Simulation summary

Task: estimate the RPBE ΔSCF on r²SCAN+rVV10 geometries result for an N atom (bonded to 3 H, and to Ir of the surface) of intact adsorbed NH3 on bare Ir(111) (coverage 0.98 per nm²) (remark: not checked against measurements).
Answer: core-level N 1s binding-energy shift (relative to N bonded to 3 H in gaseous NH3, after adding the adsorbate-free surface's work function) -0.05 eV